First-principles data

compound, symmetry, system, theory, remark, result, measured
N5 Ti2 V1 Zr2, Imm2, -, GGA-PBEsol, -, density of states within about 0.4 eV of the Fermi level 0.507 states/eV per atom; spin polarisation near the Fermi level 6.55 %; largest spin moment on one atom 0.328 μB, -
CdCl2, R-3m, "sheet, 3 layers", r2SCAN+D3(BJ), -, mean distance to the nearest neighbour 2.643 Å; height between the outermost atoms 14.59 Å; mean spacing of the layers 5.849 Å, -
rock-salt vanadium(IV) carbide(001) surface, -, 22.6 Å film, WC, doubtful: it includes the strain energy of another functional's geometry, surface energy 1.47 J/m², VC (Fm-3m): mean surface energy 1.35 J/m²
N2 V1 W1, Imm2, -, GGA-PBEsol, -, density of states within about 0.2 eV of the Fermi level 0.496 states/eV per atom; mean Fermi velocity 4.071 10⁵ m/s, -